DFT results

BiCu2Sn (space group No. 187), Bi_Cu^×, 32-atom cell, μi = μi(pure element); PET-MAD-S 1.6 (machine-learned potential); formation energy 1.6 eV
AsGa2In2Sb3 (space group No. 1), V_Sb^× (site 3 of 3), 32-atom cell, μi = μi(pure element); GGA-PBEsol (remark: doubtful); formation energy 2.3 eV
Al6N5P (space group No. 156), V_N^× (site 1 of 5), 36-atom cell, μi = μi(pure element); revPBE (remark: doubtful: it includes the strain energy of another functional's geometry); formation energy 5.3 eV
As2Ga2In3P3 (space group No. 8), Ga_In^× (next to 3 As and 1 P), 30-atom cell, μi = μi(pure element); PBEsol+D3 (remark: doubtful: it includes the strain energy of another functional's geometry); formation energy -0.2 eV
Ge3N8Si3 (space group No. 146), V_Ge^×, 28-atom cell, μi = μi(pure element); GGA-PBE (remark: doubtful: it includes the strain energy of another functional's geometry); formation energy 7.2 eV
Ni3RuSi8 (space group No. 221), V_Ni^×, 24-atom cell, μi = μi(pure element); GGA-PBEsol; formation energy 2.5 eV
skutterudite cobalt triantimonide, V_Co^×, Sb-rich case, periodic cell with 32 atoms; GGA-PBE; formation energy 1.5 eV
AlGa3In2N6 (space group No. 156), Al_In^× (site 1 of 2), 36-atom cell, μi = μi(pure element); revPBE+D3(BJ) (remark: doubtful: it includes the strain energy of another functional's geometry); formation energy -3.1 eV
hexagonal gallium monophosphide, H_i^×, Ga-rich case, periodic cell with 36 atoms; GGA-PBE (remark: doubtful: it includes the strain energy of another functional's geometry); formation energy 2.2 eV
BrCl3Li4 (space group No. 65), Cl_Li^× (next to 1 Br and 5 Cl), 32-atom cell, μi = μi(pure element); GGA-PBE; formation energy 4.5 eV
As3PSn4 (space group No. 221), As_Sn^× (next to 6 As), 32-atom cell, μi = μi(pure element); PET-OMat-S (machine-learned potential); formation energy 0.4 eV
AlGaIn2O6 (space group No. 187), Al_In^×, 30-atom cell, μi = μi(pure element); SevenNet-0 (machine-learned potential); formation energy -2.9 eV